Computed values

Formula  Space group  Case  Theory  Remark  Highest phonon wavenumber at q = 0 (without LO–TO splitting) [cm-1]
trigonal GaAl$_2$As$_3$  No. 156  under biaxial strain of -2% in the (10$\bar{1}$0) plane  DFT (PBEsol)  without LO-TO splitting  382
Fe3Ge  Fm-3m  +1% biaxial strain in the (110) plane  MACE-MPA-0 (machine-learned potential)  without LO-TO splitting  245
trigonal HfZrSnS$_6$  No. 149  -  HSE06+D3(BJ)  without LO-TO splitting  347
tetragonal Cu$_3$AsSe$_4$  No. 121  uniaxial strain ∥ [001]: +0.8%  DFT (PBEsol)  without LO-TO splitting  223
cubic TiRuRhIn  No. 216  -  PET-MAD-S 1.6 (machine-learned potential)  without LO-TO splitting  221
orthorhombic V$_3$Ru  No. 71  -  DFT (r2SCAN)  without LO-TO splitting  318
tetragonal AgCuAl$_4$  No. 123  -  DFT (LDA)  without LO-TO splitting  317
tetragonal Sr$_2$CuInO$_3$Se  No. 129  -  HISS+SOC  without LO-TO splitting  646